Computed values

| compound | case | method | remark | bulk energy of the parent phase with respect to monoclinic P21/c bulk [meV per cation] |
|---|---|---|---|---|
| a free-standing (101) film of 3 cation layers cut from polar orthorhombic (Pca21) Hf0.5Zr0.5O2 | polar axis c, Hf and Zr in alternate planes, bare, faces named by its polarization as cut | one-shot HSE06 on r²SCAN+rVV10 orbitals and geometries | not checked against measurements | 66.1 |
| vacuum-separated ZrO2 (001) slab containing 6 cation planes and constructed from the tetragonal structure (space group P42/nmc) | indexed with a = 3.6 Å, b = 3.6 Å, c = 5.2 Å, coverage of 2 NH3 per 26 Å² on each surface | HSE06 on r²SCAN+rVV10 geometries | not checked against measurements | 95.3 |
| vacuum-separated HfO2 (101) slab containing 3 cation planes and constructed from the tetragonal structure (space group P42/nmc) | each surface loses 4 O per 45 Å² cell and gains 2 F per O lost, hkl referred to a 3.6 × 3.6 × 5.2 Å cell | LDA on r²SCAN+rVV10 geometries | not checked against measurements | 114.6 |